Computed values

[DFT (r2SCAN)] (0 0 1)-oriented Ta₅WMo₆ surface (space group #71), 6.8 Å film: mean nearest-neighbour (NN) spacing = 2.722 angstrom, distance between the top and bottom atomic planes of the slab = 4.425 angstrom, minimum atomic pair distance r_min = 2.714 angstrom
[DFT (r2SCAN)] (1 0 1)-oriented V₅Pt₄Ni surface (space group #123), 10.5 Å film: mean nearest-neighbour (NN) spacing = 2.532 angstrom, distance between the top and bottom atomic planes of the slab = 9.776 angstrom, minimum atomic pair distance r_min = 2.336 angstrom
[DFT (r2SCAN)] YRhNiB2C (space group I-4m2), (100) surface, 7.2 Å film: mean nearest-neighbour (NN) spacing = 1.850 angstrom, distance between the top and bottom atomic planes of the slab = 5.503 angstrom, minimum atomic pair distance r_min = 1.450 angstrom
[DFT (PBEsol)] (0 0 1)-oriented Y₂FeC₂ surface (space group #12), 11.3 Å film: mean nearest-neighbour (NN) spacing = 2.030 angstrom, distance between the top and bottom atomic planes of the slab = 10.03 angstrom, minimum atomic pair distance r_min = 1.764 angstrom